First-principles data

crystal	symmetry	system	functional	remark	result	measured
Y2Ir2Cd	Immm, orthorhombic	-	hybrid DFT (HSE06)	-	volume 21 A^3/atom	-
Ag2ZnBr4	I-4, tetragonal	-	hybrid DFT (HSE06)	-	single-crystal elastic constant C13 8.44 GPa; single-crystal elastic constant C33 13.41 GPa; single-crystal elastic constant C44 6.41 GPa; ν (Hill average) 0.301; longitudinal sound velocity v_l (polycrystalline) 2.038 km s⁻¹; polycrystalline shear wave velocity 1.088 km s⁻¹	-
ZrMo4	R-3m, rhombohedral	-	DFT (PBEsol)	-	lowest Γ-point phonon frequency excluding acoustic modes (imaginary reported as negative) 191.3 cm⁻¹	-
AgMnO2	C2/m, monoclinic	-	WC	not the ground state	D(E) averaged from about 0.2 eV below to about 0.2 eV above E_F 0.106 states/eV per atom; spin polarization near E_F 42.47 %; maximum local spin moment 3.412 Bohr magnetons	-
HfTiMoCu	F-43m, cubic	-	hybrid DFT (HSE06)	-	D(E) averaged from about 0.2 eV below to about 0.2 eV above E_F 0.617 states/eV per atom; average Fermi velocity 4.218 10⁵ m/s; Voigt–Reuss–Hill shear modulus 61.59 GPa; VRH Young's modulus 163.4 GPa; single-crystal elastic constant C11 228.8 GPa; single-crystal elastic constant C12 121.5 GPa	-
RbCu3TeSe	P3m1, trigonal	-	DD-PBE0	-	theoretical direct band gap 2.947 eV	-
Li2Ge	Cmcm	-	DFT (r2SCAN)	-	D(E) averaged from about 0.2 eV below to about 0.2 eV above E_F 0.199 states/eV per atom	-
HgMgSe2	Pmc21, orthorhombic	biaxially strained by +2.4% in the (001) plane	DFT (r2SCAN)	-	theoretical band-gap energy 1.1 eV	-
potassium palladium(II) chloride	P4/mmm, tetragonal	-	MS-B86bl	-	E_f -1.4 eV/atom	formation enthalpy -1082 kJ/mol (298 K)
LiPdP	F-43m, cubic	using the CuPdP cell parameters	rMS-RPBEl	-	D(E) averaged from about 0.2 eV below to about 0.2 eV above E_F 0.500 states/eV per atom; average Fermi velocity 7.469 10⁵ m/s	-
Au2CaSiTe4	I-42m, tetragonal	-	hybrid DFT (HSE06)	-	volume 32 A^3/atom	-
Li3SbSe4	I-42m, tetragonal	-	vdW-DF3-opt2	-	E_f -0.8 eV/atom	-